HSE06-D3(BJ)//r2SCAN+rVV10 predicts that the reaction Ru(tmm)(CO)3 → Ru(tmm)(CO)2* + CO (Ru(tmm)(CO)3 = tricarbonyl(trimethylenemethane)ruthenium) at a full inhibitor layer of trichloro(propyl)silane (bound by Si(nPr)Cl3 + H* → SiC3H7Cl2* + HCl; 2.6 per nm²) on amorphous Si3N4 with 4.3 NH2 and 4.3 NH per nm² (1.16 nm² cell) (remark: not checked against measurements; its edge-sharing tetrahedra may be unusually reactive; one patch of a glass that a learned potential made; the slab has a lower form) has an energy change of reaction from isolated reactants to adsorbed products of 1.18 eV and a reaction energy including product desorption, relative to the separated reactants of 1.35 eV. harmonic transition-state theory on rev-vdW-DF2 predicts that conversion of surface-bound cyclo[CCH$_{2}$CH$_{2}$CHCHCH$_{2}$CH$_{2}$CH] to cyclo[CCH$_{2}$CH$_{2}$CHCCH$_{2}$CH$_{2}$CH] by O adatoms, with OH* as co-product, on Ir(111) (remark: this method missed its lab check on barriers) has a log10 of the forward reaction rate per site in s⁻¹ at unit coverages and 200 °C of 1.7, a log10 of the forward reaction rate per site in s⁻¹ at unit coverages and 300 °C of 3.7, a log10 of the forward reaction rate per site in s⁻¹ at unit coverages and 400 °C of 5.2 and a log10 of the site-normalized backward rate constant in s⁻¹ at unit coverages, 300 °C of 1.3. DFT-r2SCAN gives 1/6[11$\bar{2}$](111) slip in ZnTe (zinc telluride) [F$\bar{4}$3m] (glide set, 3% normal extension of the slip plane, enthalpy-type fault energy at the fixed normal stress this strain produces) (remark: not checked against measurements) a γ$_{us}$ (normal relaxation only) of 539 mJ/m², a fractional slip displacement at the energy maximum, relaxed only along the plane normal of 0.5, an ideal shear strength (atoms relaxed only normal to the slip plane) of 7.39 GPa and a GSFE at full slip (normal relaxation only) of 18.2 mJ/m². PBE0-D3(BJ)//ωB97X-D3(BJ) predicts that the gas-phase dissociative ionization e⁻ + GaMe3(OMe2) → GaMe3 + Me2O⁺ + 2 e⁻ (remark: not checked against measurements) has a thermodynamic threshold energy at 0 K of 10.06 eV. r2SCAN+rVV10 on rescaled rev-vdW-DF2 geometries gives Sn in place of one Ni atom 0.7 Å below the Ni-terminated δ-Ni2Si(100) surface (axes b < a < c, Sn relaxes off the site) (remark: the same calculation in rev-vdW-DF2 missed its lab check on pure metals; reference state: a host atom moved far off its site) an E$_{seg}$ (vs. equivalent site 3.8 Å deep, negative when this site is preferred) of -2.65 eV. transition-state theory on rev-vdW-DF2//r2SCAN+rVV10 predicts that Mo(C6H6)2 adsorbed on a full inhibitor layer of acetic acid (bound by AcOH → C2H3O2* + ½ H2; 5.6 per nm²) on bare TiN(100) (1.78 nm² cell, gas at 10 Pa) (remark: not checked against measurements; a structure isn't fully relaxed; with estimated vibrations) has a log10 of the equilibrium fractional coverage of the molecular (non-dissociated) precursor state at 250 °C, ignoring its reactions of -9.2. HSE06 ΔSCF on r2SCAN+rVV10 geometries predicts that a Cl atom (in Cl3Hf; bonded to Hf; accepting an H bond from O; Cl-Hf 2.40 Å; one of 2 alike) of the adsorbed product of the step O-H* + HfCl4 → O-HfCl3* + HCl on hydroxyl-covered (0001) face of alpha-Al$_{2}$O$_{3}$ bearing 15.3 bridged OH groups per square nanometre (surface coverage 0.73 nm⁻²) (remark: its lab check passed, but had no case like this; the product may have lower forms) has a binding energy E$_{b}$ of the chlorine 2p3/2 level with respect to the vacuum level of the surface without adsorbates (calibrated to one measured line) of 202.86 eV. DFT-r2SCAN gives F at the symmetric tilt GB in hcp Ru with boundary plane (10$\bar{1}$2) and tilt axis [1$\bar{2}$10] (replacing Ru, 1.46 solute atoms per nm²) a closest F-Ru approach of 2.14 Å, a QTAIM (Bader) atomic charge of the F solute of -0.70 e and an increase in normal expansion over the pure, solute-free grain boundary of -0.04 Å. RPBE on r2SCAN geometries predicts that vacancy-mediated Zn diffusion in RuAl (ruthenium monoaluminide) [Pm$\bar{3}$m] (substituting for Al, as a complex with a vacant Al site) (remark: the same calculation in r2SCAN missed its lab check; a structure wasn't relaxed in its final electronic state; an upper bound; the vacancy wasn't relaxed in its final electronic state) has an extrinsic diffusion activation energy (fixed vacancy concentration) of 2.81 eV. one-shot HSE06 on r2SCAN+rVV10 orbitals and geometries predicts that a polar o-phase (Pca21) Hf$_{0.5}$Zr$_{0.5}$O$_{2}$ (100) film with 6 layers of metal ions and vacuum on both sides (polarization along c, alternating Hf/Zr cation planes, biaxially strained by -3%, bare surfaces) (remark: this method missed its lab check; the k-mesh can miss a band edge) has an ionisation potential from the bulk valence band maximum at the positively polarised face of 8.71 eV and an ionisation potential from the bulk valence band maximum at the negatively polarised face of 8.90 eV. r2SCAN+rVV10 on rescaled PBEsol geometries gives the solute In on the (111) surface of Cu [Fm-3m] (unreconstructed, with the A step (close-packed, with a square microfacet), on the vicinal (557) surface with terraces 12.4 Å wide, one In per 7.6 Å of step, relative to In in place of a top-layer Cu atom in the terrace's middle) (remark: not checked against measurements; sensitive to the k-mesh) a relative energy of the solute on a step-edge Cu lattice site of -0.13 eV, a site energy E$_{site}$ of an impurity substituting for an outermost-layer Cu atom at the bottom of the step of 0.31 eV, a site energy as a step-attached adatom (extra Cu atom referenced to the bulk) of 0.02 eV and an E$_{site}$ (solute adatom on the terrace, μ_Cu = E$_{bulk}$ per atom) of 0.59 eV. DFT-r2SCAN gives a Ga atom (bonded to 4 O; 2.69 Å from the defect) at an O vacancy holding two H (charge +2; as one H on metal and a hydroxyl; the missing O was bonded to 2 In and 2 Zn; nearest metals In at 2.0 Å, Zn at 2.2 Å, In at 2.4 Å, Zn at 2.7 Å and Zn at 3.1 Å) in amorphous oxide with a metal composition of In:Ga:Zn = 3:1:1 (remark: such values missed their lab check; a learned potential made the glass) a NQCC C_Q for Ga-71 of 18.1 MHz and an EFG asymmetry parameter η of 0.57.